DFT results

With LAK on r2SCAN geometries, we obtain for an O atom (bonded to 2 Ga and 1 Zn; 3.02 Å from the defect) at an O vacancy (charge 0; the missing O was bonded to 1 In and 2 Ga; nearest metals Ga at 1.8 Å, In at 1.8 Å, Ga at 2.6 Å, Ga at 3.3 Å and Ga at 3.3 Å) in amorphous In-Ga-Zn oxide (In:Ga:Zn = 1:4:1) (remark: such values missed their lab check; a learned potential made the glass) a C_Q(¹⁷O) of 4.23 MHz. Calculations on a Sn monovacancy in rutile tin dioxide (net spin moment: 1 μB for charge -3, 0 μB for charge -4) with HISS (remark: an unsure charge correction; such values missed their lab check) yield an energy released on relaxing charge state -3 from the equilibrium geometry of charge state -4 to its own of 1.40 eV, an electron–phonon coupling strength (Huang–Rhys factor) in charge state -3, from the geometry of charge state -4 of 39, an effective phonon energy ħΩ in charge state -3, along the -3/-4 configuration coordinate of 31 meV, an energy released on relaxing charge state -4 from the equilibrium geometry of charge state -3 to its own of 1.47 eV, an electron–phonon coupling strength (Huang–Rhys factor) in charge state -4, from the geometry of charge state -3 of 38 and an effective phonon energy ħΩ in charge state -4, along the -3/-4 configuration coordinate of 35 meV. With r²SCAN, we obtain for an O atom (bonded to 2 In and 1 Zn; 3.40 Å from the defect) at an O vacancy with one H 3.5 Å away (charge -1; as H on metal; the missing O was bonded to 1 In, 1 Ga and 1 Zn; the metals nearest to the vacant site are Zn at 1.7 Å, In at 1.9 Å, In at 2.4 Å, Zn at 3.3 Å and In at 3.4 Å) in amorphous In-Ga-Zn oxide (In:Ga:Zn = 2:1:2) (remark: not checked against measurements; a learned potential made the glass; it may ionize in a larger cell; metals trap two of the electrons, and in HSE06 such forms are almost never as stable as charge +1; without the cell's charged background, about 0.2 eV higher per unit of positive charge; with the core hole its sign may differ) an initial-state ΔBE(O 1s) vs. the O mean in the defect-free film of -0.33 eV and an initial-state O 1s core-level shift (CLS) from the same atom's binding energy in the pristine structure of 0.15 eV. With RPBE//rev-vdW-DF2, we obtain for the surface reaction AlH(CH3)2* → Al(CH3)2* + H* on NiAl (110), Al/Ni-terminated, carrying 3.0 EtCp per nm² beforehand (slab area 1.64 × 10⁻¹⁴ cm² per cell) (remark: the layer rearranges into a higher form than its reference, and a lower one may exist; any barrier to entering the layer is left out) an Ea,app (from the gas-phase reactant) of -0.27 eV. Calculations on the [M − acac]⁺ EI channel of gas-phase Mn(OH)(acac), e⁻ + Mn(OH)(acac) → Mn(OH)⁺ + acac + 2 e⁻ (acac: acetylacetonato) with ωB97M-V//ωB97X-D3(BJ) (remark: not checked against measurements) yield a minimum energy thermochemically required for the reaction at 0 K of 11.85 eV. Calculations on a N atom occupying an O lattice site in rhombohedral perovskite lanthanum aluminate (net spin moment: 1 μB for charge +4, 0 μB for charge +3) with HSE06 (remark: it has rearranged away from the named sites; such values missed their lab check) yield an effective phonon energy ħΩ in charge state +4, along the +4/+3 configuration coordinate of 31 meV, an energy released on relaxing charge state +3 from the equilibrium geometry of charge state +4 to its own of 1.59 eV, an electron–phonon coupling strength (Huang–Rhys factor) in charge state +3, from the geometry of charge state +4 of 38, an effective phonon energy ħΩ in charge state +3, along the +4/+3 configuration coordinate of 37 meV and a full width at half maximum of the emission band at 0 K for electron capture at charge +4 of 0.62 eV. With r2SCAN+rVV10, we obtain for the reaction Si-O + NH3 → Si-NH2 + H-O of one molecule with one Si-O bond in glassy Hf2Si2O5N2 (at one 1.61 Å bond picked for a low transition state, with the attacked Si bonded to 3 O and 1 N, and the leaving O to 1 Si and 1 Hf at an angle of 166° to the bond, with the molecule beside it, before it reacts) (remark: a learned potential made the glass; other bonds change too) a Bader atomic charge Q of the attacked silicon centre of 3.22 e, a Bader charge q(O) of the leaving atom of -1.50 e, a Bader charge on the N atom of the molecule of -1.30 e and a QTAIM charge of the transferred H atom of 0.47 e. With HSE06, we obtain for a complex of a Sn atom occupying a Ga lattice site and a Cd atom occupying a Ga lattice site in wurtzite gallium nitride (P63mc, #186) (charge +1, spin 1/2, about Cs symmetry, nucleus: N with 3 Ga at 1.95 Å and 1 Cd at 2.25 Å, with the most spin) an a_iso(¹⁴N) of 20.8 MHz, a nitrogen-14 anisotropic hyperfine parameter (A∥ − a)/2 of 27.7 MHz, a ¹⁴N nuclear quadrupole coupling constant of 3.90 MHz, a quadrupolar asymmetry parameter ηQ of 0.01, a Voronoi spin population of the atom of 0.573 electrons and an integrated s spin density inside the atomic PAW sphere of 0.015 electrons. With r²SCAN, we obtain for the (011) twin boundary in monoclinic HfO2 with Zr substituted on a Hf site (substituting on the most compressed Hf site, charge 0, one solute atom per 1.13 nm²) (remark: not checked against measurements) a solute segregation energy, referenced to a substitutional site in bulk HfO2 (negative values favour segregation) of 0.00 eV. Calculations on the band of the antisymmetric C-H stretch of CH3 bonded to Ga (4 modes per cell) at the reacting site after the step Hf-O-H* + GaMe3 → Hf-O-GaMe2* + CH4 (earlier: HfCl4 binds at O-H and loses Cl as HCl, then H2O replaces the grafted group's Cl with OH, releasing HCl (three times)) on α-cristobalite SiO2(101) with 4.9 single silanols per nm² (1.6 nm² cell) with rev-vdW-DF2 (remark: not checked against measurements; the product may have lower forms) yield an IR band intensity per simulation cell (electric field along the surface normal) of 9.3 km/mol. Calculations on decohesion at a (111) layer of tin atoms substituting for copper in copper (Fm-3m, #225) (18.09 Sn nm⁻² = 1 Sn per 2D primitive cell, cell charge q = 0, layer spacing d = 2.06 Å at the cut, Sn-bearing surface relaxed after cleavage) with r²SCAN yield an E_vac − EF (of the face with Sn) of 3.36 eV. Calculations on the conversion of gaseous CoH(PF3)4 + 2 SiCl4 + 7/2 H2 into solid CoSi2 and gaseous 4 PF3 + 8 HCl with r2SCAN+rVV10//rev-vdW-DF2 (remark: this method missed its lab check, putting depositions too far uphill) yield an electronic contribution to the reaction energy of 7.87 eV, a Gibbs free energy change at 200 °C for gaseous reactants and products each at 1 bar of 3.38 eV, a Gibbs free energy change at 300 °C for gaseous reactants and products each at 1 bar of 2.51 eV and a Gibbs free energy change at 400 °C for gaseous reactants and products each at 1 bar of 1.64 eV. Calculations on a complex of a Cl atom occupying a C lattice site and a B atom occupying a Si lattice site in 4H-silicon carbide (charge-state-specific ground-state geometry) with HSE06 (remark: not checked against measurements) yield a (0/+) charge transition level above the VBM of 2.52 eV, a pressure coefficient of the (+1/0) transition level relative to the valence band maximum of 6 meV/GPa and a pressure coefficient of the energy separation from the (+1/0) level up to the CBM of -3 meV/GPa. Calculations on the first saddle point on the aqueous pathway for Si-Si bond cleavage in SiH(SiH3)2-SiH3 (Si cluster model) by OH⁻ (1 further explicit water, etchant at 1 mol/L, associative path; at this point: Si-O forms) with ωB97M-V/SMD//B3LYP-D4 yield a Wiberg bond order (WBO) of the silicon–silicon bond to the leaving group of 0.98, an IAO-derived charge of the silicon center of 0.14 e, an IAO charge on the leaving Si of 0.40 e and a WBI of the forming Si–O bond of 0.17. With r2SCAN on r2SCAN+rVV10 geometries, we obtain for one N2 molecule in glassy WO3 (energetically preferred site in one glass model, centered 2.48 Å from the nearest atom of the unperturbed network, closest approach N–W at 2.66 Å) (remark: not checked against measurements; a learned potential made the glass; bonds of the glass change; its cells are open ones, with large voids; counted from a lower form of the glass) an incorporation energy relative to the isolated gas species (negative if bound) of -0.11 eV. Calculations on the etch step *AlF + *N + HF(g) + H2O(g) → *AlF-F + *N-H + H2O(g), where F is shared with Al (HF splitting its H-F bond over AlF and N, with H2O as the proton's relay) on AlN(10-10), with one F on each top Al and one H on each top N (0.93 nm² cell) with transition-state theory on rev-vdW-DF2//r2SCAN+rVV10 (remark: not checked against measurements; the products lie above the transition state) yield a log10 of the forward rate constant (s⁻¹) at 25 °C, starting from the adsorbed reactant of -27.0, a log10 of the forward rate constant (s⁻¹) at 250 °C, starting from the adsorbed reactant of -11.0 and a log10 of the forward rate constant (s⁻¹) at 600 °C, starting from the adsorbed reactant of -2.4. Calculations on a free-standing 1.89 nm thick (110) film of HfSi2 (Cmcm) (32 atomic layers, both faces Si-terminated and cut 0.38 Å above the next Si layer, 300 K, current along [001]) with r²SCAN (remark: not checked against measurements) yield a ballistic conductance normalised to width of 6.00 G₀/nm, a ballistic conductance per unit area of 0.246 ×10¹⁵ S/m², a ballistic conductance per area normalized to the bulk value of 0.588 and a σ/σ_bulk (same constant τ) of 0.298. With r2SCAN-D4//ωB97X-D3(BJ), we obtain for the metathesis reaction InHF2 + BH3 → InH2F + BH2F in the gas phase (remark: not checked against measurements) an enthalpy of reaction at 298 K of -93.5 kJ/mol. With r2SCAN+rVV10 on rev-vdW-DF2 geometries, we obtain for an ordered monolayer of the phosphonic acid C11H25O3P (R-PO(OH)2 → RPO3H* + H*, R = undecyl, H* on a surface anion) on clean rutile TiO2(110) slab (remark: this kind of calculation missed its lab check; sensitive to the slab's thickness; at one density or more, not every molecule is bonded to the surface; at one density or more, protons moved, so the layer isn't quite the equation's product) a surface density that minimises the energy per adsorbed molecule (2.61, 3.49 and 5.23 compared) of 2.61 molecules/nm². Calculations on an intermediate of the gas-phase ligand exchange Ru(CH2CHCH2)2(cod) + AlCl3 → Ru(CH2CHCH2)(cod)Cl + Al(CH2CHCH2)Cl2 (singlet, with both the old and the new bonds; cod: 1,5-cyclooctadiene) with ωB97M-V//ωB97X-D3(BJ) (remark: not checked against measurements) yield a H − H(separated reactants) at 298 K of -63.8 kJ/mol. With HISS, we obtain for a normal As–As bond plus one extra N atom near the interface of Al2O3 with As-terminated In0.5Ga0.5As(001) (1.2 Å deep in In0.5Ga0.5As, interface 1, top As-terminated In0.5Ga0.5As(001)/Al2O3 interface) (remark: one site in one model; not checked against measurements) a binding energy with respect to free atomic nitrogen for a Fermi level at the In0.5Ga0.5As conduction-band edge (positive means favourable) of 3.75 eV. Calculations on an O atom (neighbours Ga at 1.80 Å (which has 4 O), In at 2.15 Å (6 O), In at 2.16 Å (6 O); 3.25 Å from the defect) at an O vacancy holding two H (charge 0; as two H on metals; the missing O was bonded to 2 In and 2 Ga; nearest metals Ga at 2.0 Å, Ga at 2.0 Å, In at 2.6 Å, In at 2.6 Å and Ga at 3.5 Å) in amorphous oxide of In and Ga in the atomic ratio 2:1 with LAK on r2SCAN geometries (remark: such values missed their lab check; a learned potential made the glass) yield a C_Q(¹⁷O) of 4.81 MHz and a ηQ of 0.37. Calculations on a Ga atom (bonded to 4 O; 3.77 Å from the defect) at an O vacancy holding two H (charge 0; as two H on metals; the missing O was bonded to 1 In, 2 Ga and 1 Zn; nearest metals Ga at 1.7 Å, Zn at 1.8 Å, In at 2.2 Å, Ga at 3.1 Å and In at 3.7 Å) in amorphous In-Ga-Zn oxide (In:Ga:Zn = 2:1:1) with HSE06 on r2SCAN geometries (remark: such values missed their lab check; a learned potential made the glass) yield a ⁷¹Ga quadrupole coupling C_Q (eQV_zz/h) of 16.6 MHz. With r²SCAN, we obtain for an O atom (bonded to 1 In and 2 Ga; 3.78 Å from the defect) at interstitial H (charge +1; as a hydroxyl; nearest metals Ga at 2.4 Å, Ga at 2.4 Å, Ga at 3.0 Å, Ga at 3.1 Å and In at 3.4 Å) in amorphous oxide of In and Ga in the atomic ratio 1:2 (remark: not checked against measurements; a learned potential made the glass; without the cell's charged background, about 0.2 eV higher per unit of positive charge; with the core hole its sign may differ) an initial-state ΔBE(O 1s) vs. the O mean in the defect-free film of 0.35 eV and an initial-state O 1s core-level shift (CLS) from the same atom's binding energy in the pristine structure of 0.33 eV.